When a (110)-oriented CdPo surface (space group F-43m, cubic) (14.2 Å thick) is calculated with r2SCAN, the specific surface energy is 0.21 J/m2.
We ran HSE06 on CuSnBiSe3 (space group P21/m, monoclinic) and found that its shortest interatomic distance is 2.498 Å.
We ran HSE06 on AgCu2AuSn2 (space group Cmcm, orthorhombic) (remark: doubtful: it includes the strain energy of another functional's geometry) and found that its formation energy is -0.02 eV per atom.
When a (100)-oriented CdZn4S2Se3 surface (space group Imm2, orthorhombic) (5.9 Å thick) is calculated with r2SCAN+D3(BJ)-ATM, the IP is 5.95 eV.
We ran r2SCAN on SrLaTi2O6 (space group Pmn21, orthorhombic) and found that its a is 7.837 Å, its cell length b is 5.542 Å and its c is 5.553 Å.
When CoNi3Al3 (space group Imm2, orthorhombic) is calculated with HSE06, the near-Fermi-level density of states (DOS, window half-width ≈ 0.2 eV) is 0.309 states/eV per atom, the electron spin polarization in an energy window around EF is -2.75 % and the max. atomic spin moment ms is 1.901 Bohr magnetons.
When Co_B (site 4 of 4) in β-B3Si (substituted fraction x = 1/48) is calculated with PET-OMat-S (machine-learned potential), the ΔE_sub is 2.06 eV.
When Ag_Pb in NaAuPbTe2 (space group P-1, triclinic) (substituted fraction x = 1/6) is calculated with SevenNet-l3i5 (machine-learned potential) (remark: doubtful: it relaxed to a cell whose proportions differ from the given one's by over 8%), the ΔE_sub is 0.63 eV.
When a (010) thin film of AgAuCuSn (≈9-Å-thick layer with the outermost Ag substituted by Ni, indices in the ordered crystal's lattice basis) is calculated with PBEsol, the work function Φ is 4.68 eV.
When the (010) surface of Rb2AgCl7 (space group C2/m) (10.3 Å film) is calculated with r2SCAN+rVV10, the IP is 7.16 eV.
When V_S^0 (next to 1 Hf and 2 Nb) in SnHfNb2S8 (space group P2/m, monoclinic) (24-atom supercell) is calculated with r2SCAN+rVV10, the near-Fermi-level density of states (DOS, window half-width ≈ 0.4 eV) is 0.343 states/eV per atom.
When Ge_i^0 in Y8Ge3TeSe4 (space group R-3m, rhombohedral) (32-atom supercell) is calculated with PBEsol, the near-Fermi-level density of states (DOS, window half-width ≈ 0.4 eV) is 0.316 states/eV per atom.
We ran r2SCAN+rVV10 on Bi_i^0 in RbKSn2Bi2 (space group P3m1, trigonal) (pure-element reservoirs, 24-atom supercell) and found that its energy of formation is 1.47 eV.
We ran r2SCAN on a (001)-oriented pyrite-type PbO2 surface (space group Pa-3, cubic) (8.1 Å thick) and found that its IP is 7.70 eV.
We ran r2SCAN on HfTi2C2N (space group I4mm) and found that its near-Fermi-level density of states (DOS, window half-width ≈ 0.2 eV) is 0.242 states/eV per atom.
We ran PBEsol on In substituting for Ir in IrNi7 (space group Fm-3m) (1 in 4) and found that its near-Fermi-level density of states (DOS, window half-width ≈ 0.4 eV) is 1.472 states/eV per atom, its electron spin polarization in an energy window around EF is -47.08 % and its max. atomic spin moment ms is 0.822 Bohr magnetons.
We ran HSE06 on V_Y^0 in La5Y3S8 (space group R-3m, rhombohedral) (32-atom supercell) and found that its calculated gap between the highest occupied and lowest unoccupied levels is 0.000 eV.
We ran AM05 on Na20Pd10S19O (space group Cm, monoclinic) and found that its calculated largest eigenvalue gap in the neighborhood of the Fermi level is 0.923 eV and its calculated gap between the highest occupied and lowest unoccupied levels is 0.923 eV.
When Co4CuGa5 (space group P4/mmm, tetragonal) is calculated with PBEsol+DMFT, the largest long-lived d-shell local moment in the paramagnetic state is 0.266 Bohr magnetons, the maximum equal-time d-shell moment is 1.376 Bohr magnetons and the mass enhancement factor is 1.502.
We ran PBEsol on Mg2Au3Ag4 (space group C2/m, monoclinic) and found that its a is 9.233 Å, its cell length b is 4.075 Å, its c is 8.582 Å, its density ρ is 11.72 g/cc, its average nearest-neighbour interatomic distance is 2.835 Å and its cell angle beta (conventional cell) is 109.9 degrees.
When Zn substituting for B in LiBH4 (space group Ama2) (1 in 8) is calculated with PBEsol, the ⟨d⟩ from the doped site to its 4 NNs is 1.619 Å.
When V_Al^0 in BaZnAlSi2 (space group I-4m2, tetragonal) (pure-element reservoirs, 25-atom supercell) is calculated with HSE06 (remark: doubtful: it includes the strain energy of another functional's geometry), the energy of formation is -0.24 eV.
We ran PBEsol on La4SnPbO10 (space group P2/m, monoclinic) and found that its low-frequency dielectric constant is 24.4.
When InAlS2 (space group C2/m, monoclinic) is calculated with WC, the near-Fermi-level density of states (DOS, window half-width ≈ 0.4 eV) is 0.077 states/eV per atom.
We ran optB88-vdW on Hf3Zr2Se7Te3 (space group P3m1, trigonal) and found that its near-Fermi-level density of states (DOS, window half-width ≈ 0.4 eV) is 0.240 states/eV per atom.
When a (11-20)-oriented BaPdAg2 surface (space group R-3m, rhombohedral) (6.9 Å thick) is calculated with PBEsol, the specific surface energy is 0.87 J/m2.
When Ca4Pt3 (space group R-3m, rhombohedral) is calculated with r2SCAN, the near-Fermi-level density of states (DOS, window half-width ≈ 0.4 eV) is 0.339 states/eV per atom.
When Se_S^0 (site 3 of 4) in Zn2SSe (space group Pm, monoclinic) (pure-element reservoirs, 32-atom supercell) is calculated with HSE06, the energy of formation is 0.22 eV.
We ran r2SCAN on a (110)-oriented Ru4CoAl5 surface (space group P4/mmm, tetragonal) (6.3 Å thick) and found that its net magnetic moment μ is 0.17 Bohr magnetons per atom.
When V_Co^0 (site 2 of 2) in Co3In2O8 (space group C2/m, monoclinic) (26-atom supercell) is calculated with HSE06, the near-Fermi-level density of states (DOS, window half-width ≈ 0.4 eV) is 0.005 states/eV per atom, the net spin magnetic moment per cell is 5 Bohr magnetons and the max. atomic spin moment ms is 0.931 Bohr magnetons.
When TiCoAl5 (space group P4/mmm, tetragonal) is calculated with WC, the near-Fermi-level density of states (DOS, window half-width ≈ 0.4 eV) is 0.429 states/eV per atom.
When Ba4Sr2Ca3 (space group C2/m, monoclinic) is calculated with MS1 (remark: doubtful: it includes the strain energy of another functional's geometry), the formation energy is 0.03 eV per atom.